First-principles data

| Compound | Symmetry | Case | Method | Mean radial shift ⟨Δr⟩ of the defect's first neighbours (negative if inward) [Å] | Largest displacement of a host atom [Å] |
|---|---|---|---|---|---|
| FeNi | R-3m | neutral Fe vacancy, 32-atom cell | DFT-PBEsol | -0.037 | 0.051 |
| rhombohedral HfTiC₂ (hafnium titanium carbide) | R3̄m, No. 166 | neutral point defect V(Hf), cell size N_atoms = 28 | DFT-PBE | 0.070 | 0.072 |
| Cd2SbAuTe5 | P3m1 | neutral Te-on-Au antisite, 36-atom cell | PBE+D3(BJ) | 0.173 | 0.198 |
| tetragonal Ba₃Si₄ (barium silicide) | P4₂/mnm, No. 136 | neutral point defect V(Si) (3-fold site), cell size N_atoms = 28 | DFT-PBEsol | 0.002 | 0.628 |
| Ga4Al2P5As | Pmm2 | neutral P vacancy (site 1 of 5), 48-atom cell | DFT-PBEsol | -0.213 | 0.263 |
| orthorhombic ZrTa₂C₃ (zirconium tantalum carbide) | Pmmm, No. 47 | neutral point defect V(C) (site 1 of 4), cell size N_atoms = 24 | DFT-PBE | 0.084 | 0.165 |
| monoclinic LiNaAg₂O₂ (lithium sodium silver oxide) | C2/c, No. 15 | neutral point defect V(Li), cell size N_atoms = 24 | DFT-PBE | 0.304 | 0.401 |
| orthorhombic Ru-Cu-Al compound RuCuAl₂ | Amm2, No. 38 | neutral point defect Cu(Al) (next to 6 Cu and 2 Ru), cell size N_atoms = 24 | DFT-PBEsol | -0.008 | 0.069 |